Computed values

Q: What does r²SCAN+U+rVV10 give for SrFeO(BO3) (Pnma)?
A: The volume is 11.7 Å³ per atom.